First-principles data

N12 predicts that H at the O position (next to 1 Cu) in distrontium cuprate (Sr2CuO3) (space group #71) (1 of 15 replaced) has a density of electronic states g(E) within roughly 0.4 eV on either side of the Fermi level of 0.183 states/eV per atom.